First-principles data

Ba3(PSe4)(PO4) (P-1), negative charge carriers (e⁻) | r²SCAN+SOC | maximum power factor divided by relaxation time at 300 K: 7.2 ×10¹⁰ W/(m K² s) | maximum power factor divided by relaxation time at 600 K: 14 ×10¹⁰ W/(m K² s) | maximum power factor divided by relaxation time at 900 K: 18 ×10¹⁰ W/(m K² s)
Sr3GeO5 (I4cm) | r²SCAN | elastic constant C11: 139 GPa | elastic constant C12: 41.6 GPa | elastic constant C13: 60.8 GPa | elastic constant C33: 138 GPa | elastic constant C44: 66.0 GPa | elastic constant C66: 48.1 GPa
Li2AlO(BO3) (P21/c), negative charge carriers (e⁻) | r²SCAN+SOC | thermopower S with 1e+18 carriers/cm³ at 900 K: -566 μV/K | thermopower S with 1e+19 carriers/cm³ at 900 K: -368 μV/K | thermopower S with 1e+20 carriers/cm³ at 900 K: -182 μV/K
K3Co2F7 (C2) | r²SCAN+U and HSE06 | elastic constant C44: 26.6 GPa | elastic constant C55: 23.5 GPa | elastic constant C66: 21.4 GPa | elastic constant C15: 5.0 GPa | elastic constant C25: 0.4 GPa | elastic constant C35: -7.2 GPa
CoAuSe2 (R-3m) | HSE06+SOC | a-axis electrical conductivity per relaxation time σ/τ of the undoped material at 300 K: 0.0024 ×10¹⁸ per Ω m s | a-axis electrical conductivity per relaxation time σ/τ of the undoped material at 600 K: 0.21 ×10¹⁸ per Ω m s | a-axis electrical conductivity per relaxation time σ/τ of the undoped material at 900 K: 1.2 ×10¹⁸ per Ω m s | ratio of c-axis electrical conductivity to relaxation time at 300 K without doping: 0.0023 ×10¹⁸ per Ω m s | ratio of c-axis electrical conductivity to relaxation time at 600 K without doping: 0.20 ×10¹⁸ per Ω m s | ratio of c-axis electrical conductivity to relaxation time at 900 K without doping: 1.1 ×10¹⁸ per Ω m s
chalcopyrite MgSiAs2 (I-42d) | r²SCAN | rms vibrational amplitude of magnesium in the c direction at 298 K: 0.126 Å | root mean square atomic displacement (Mg, ⊥ c, 298 K): 0.108 Å | rms vibrational amplitude of silicon in the c direction at 298 K: 0.088 Å | root mean square atomic displacement (Si, ⊥ c, 298 K): 0.090 Å | rms vibrational amplitude of arsenic in the c direction at 298 K: 0.100 Å | root mean square atomic displacement (As, ⊥ c, 298 K): 0.091 Å
Mg2ZnTe3 (Cc), negative charge carriers (e⁻) | HSE06+SOC | thermopower S with 1e+18 carriers/cm³ at 600 K: -359 μV/K | thermopower S with 1e+19 carriers/cm³ at 600 K: -176 μV/K | thermopower S with 1e+20 carriers/cm³ at 600 K: -91 μV/K
Ca3TaN3 (Cmcm), Ta 4f core level, reference: tantalum, in space group 229 | r²SCAN | binding energy relative to the valence band maximum: 22.62 eV | core-level shift (CLS): 1.02 eV | initial-state term of the binding energy shift ΔEB: -0.14 eV | core-level shift due to final-state effects: 1.16 eV
BaMg2(PO4)2 (R-3), at 600 K | r²SCAN | median vg (heat carriers, highest-κ direction): 2.3 km s⁻¹ | τ_median of heat carriers along the axis of largest κ: 0.90 ps
Cu2BeSnS4 (I-42m), p-type carriers | HSE06+SOC | maximum power factor divided by relaxation time at 300 K: 9.3 ×10¹⁰ W/(m K² s) | maximum power factor divided by relaxation time at 600 K: 33 ×10¹⁰ W/(m K² s) | maximum power factor divided by relaxation time at 900 K: 62 ×10¹⁰ W/(m K² s)
MgZnTe2 (P-4m2), at 300 K | r²SCAN+rVV10 | ω at 50% κph accumulation: 31 cm^-1 | ω at 90% κph accumulation: 72 cm^-1
Mg2GaSbN4 (Pmn21), T = 300 K | r²SCAN | cubic anharmonic force as a percentage of the harmonic force at classical thermal displacements: 15 | percent 4-phonon contribution to τ⁻¹ of heat-carrying phonons: 3 | 100 × κC/(κP + κC): 0.00
La3BeAlS7 (P63) | r²SCAN | La-projected ⟨ωph⟩: 104 cm^-1 | Be-projected ⟨ωph⟩: 457 cm^-1 | Al-projected ⟨ωph⟩: 268 cm^-1 | S-projected ⟨ωph⟩: 229 cm^-1
Ba2TaN3 (Cmce) | HSE06 | electronic part of the relative permittivity (εel): 5.40 | optical refractive index: 2.32 | optical birefringence: 0.056 | sub-bandgap reflectance: 0.158 | high-frequency polarizability α∞: 17.3 Å³ per formula unit
AgBiZrS4 (Imma), negative charge carriers (e⁻) | r²SCAN+SOC (remark: The undoped crystal's own electrons and holes change the coefficient by 10 μV/K or more up to 10¹⁸ per cm³ at 900 K, and the second set's often at heavier doping and lower temperature too. Those values hang on the gap, and on giving electrons and holes the same relaxation time. r2SCAN usually makes a gap too narrow. HSE06 gives these bands a gap of 1.32 eV) | highest power factor normalised by the relaxation time at 300 K with a Seebeck coefficient of magnitude no less than 100 microvolts per K: 6.2 ×10¹⁰ W/(m K² s)
ordered MgTe0.5Se0.5 (Cm), T = 300 K | r²SCAN+rVV10 | cubic anharmonic force as a percentage of the harmonic force at classical thermal displacements: 22 | percent 4-phonon contribution to τ⁻¹ of heat-carrying phonons: 15 | 100 × κC/(κP + κC): 1
AgCoPO4 (P-1), T = 300 K | r²SCAN+U | lattice thermal conductivity κL in the a direction: 1.1 W/(m K) | b-axis lattice thermal conductivity: 1.2 W/(m K) | κL,c: 1.1 W/(m K)
ZrS2 (R-3m) | r²SCAN+rVV10 | heat of formation: -1.8 eV per atom; vs lab value: ZrS2 (P-3m1): formation enthalpy -135.3 kcal/mol (298 K)
orthorhombic MgSiN2, p-type carriers | r²SCAN+SOC | maximum power factor divided by relaxation time at 300 K: 16 ×10¹⁰ W/(m K² s) | maximum power factor divided by relaxation time at 600 K: 38 ×10¹⁰ W/(m K² s) | maximum power factor divided by relaxation time at 900 K: 50 ×10¹⁰ W/(m K² s)
Ti3V2O9 (C2/c), T = 600 K | r²SCAN+U | lattice thermal conductivity κL in the a direction: 3.7 W/(m K) | b-axis lattice thermal conductivity: 3.5 W/(m K) | κL,c: 3.7 W/(m K)
Sc3Ti5N8 (R-3m) | r²SCAN | rms vibrational amplitude of scandium in the c direction at 298 K: 0.054 Å | root mean square atomic displacement (Sc, ⊥ c, 298 K): 0.052 Å | rms vibrational amplitude of titanium in the c direction at 298 K: 0.058 Å | root mean square atomic displacement (Ti, ⊥ c, 298 K): 0.060 Å | rms vibrational amplitude of nitrogen in the c direction at 298 K: 0.058 Å | root mean square atomic displacement (N, ⊥ c, 298 K): 0.059 Å
Cs2Mg(H2P2O7)2·2H2O (P-1), p-type carriers | r²SCAN+SOC (remark: The holes are so heavy that they may hop rather than move in bands, which the calculation assumes) | thermopower S with 1e+18 carriers/cm³ at 300 K: 780 μV/K | thermopower S with 1e+19 carriers/cm³ at 300 K: 582 μV/K | thermopower S with 1e+20 carriers/cm³ at 300 K: 382 μV/K | thermopower S with 1e+21 carriers/cm³ at 300 K: 177 μV/K
BeSiSb2 (I-42d) | r²SCAN+rVV10 and r²SCAN | largest thickness-shear coupling k²: 0.1 % | maximum clamped-film piezoelectric constant e31,f: 0.09 C/m2 | largest piezoelectric energy harvesting (PEH) figure of merit: 0.07 GPa
BaMgSi (Pnma), T = 300 K | r²SCAN | Λ_median of heat-carrying phonons: 33 nm | median group velocity of heat-carrying phonons: 2.3 km s⁻¹ | median phonon lifetime (heat-carrying modes): 12 ps